alpha-Zr: theory against experiment

Bulk modulus
- calculated, vdW-DF3-opt2: 98.5 GPa
- calculated, DFT-PBE: 93.82 GPa
- calculated, MEAM (force field): 97.01 GPa
- calculated, MS2: 96.8 GPa
- calculated, LAK: 91.5 GPa
- calculated, rev-vdW-DF2: 97.7 GPa
- calculated, DFT (LDA): 104 GPa
- calculated, DFT-PBEsol: 98.83 GPa
- calculated, PET-MAD, Reuss's bound at 300 K, on a structure that the potential relaxed and DFT didn't: 82.1 GPa
- calculated, vdW-DF2: 89.4 GPa
- calculated, hybrid DFT (HSE06): 99 GPa
- calculated, SCAN: 94.9 GPa
- calculated, PBE0: 99.9 GPa
- calculated, DFT (r2SCAN): 95 GPa
- measured: 91 GPa (polycrystal, crystal bar)
- measured: 89.2 GPa
- measured: 89.8 GPa

C66
- calculated, OFR2: 42.4 GPa
- calculated, DFT (LDA): 38.4 GPa
- calculated, BLYP: 36.9 GPa
- calculated, PBE0: 56.5 GPa
- calculated, r2SCAN+rVV10: 45.9 GPa
- calculated, r2SCANh: 51 GPa
- calculated, BEEF-vdW: 44 GPa
- calculated, vdW-DF3-opt2: 39.7 GPa
- calculated, vdW-DF-cx: 40.9 GPa
- calculated, SCAN: 44 GPa
- calculated, revTPSS: 41 GPa
- calculated, optB86b-vdW: 39.7 GPa
- calculated, DFT-PBE: 41.3 GPa
- calculated, DFT (r2SCAN): 44.2 GPa
- measured: 35.3 GPa (α, single crystal, 298 K)

C13
- calculated, vdW-DF3-opt2: 71.5 GPa
- calculated, RPBE: 61.3 GPa
- calculated, revTPSS: 69.2 GPa
- calculated, PBE0: 61.3 GPa
- calculated, rev-vdW-DF2: 70.7 GPa
- calculated, HSEsol: 65.8 GPa
- calculated, hybrid DFT (HSE06): 61.5 GPa
- calculated, r2SCAN+rVV10: 64.8 GPa
- calculated, DFT-PBEsol: 72.54 GPa
- calculated, DFT-PBE: 66.1 GPa
- calculated, B3LYP: 63 GPa
- calculated, PET-OMAD-S (machine-learned potential): 64.92 GPa
- calculated, r2SCAN0: 61.1 GPa
- calculated, DFT (r2SCAN): 63.5 GPa
- measured: 65.3 GPa (single crystal, 298 K)
- measured: 65.88 GPa (α (hcp), single crystal, 298 K, adiabatic)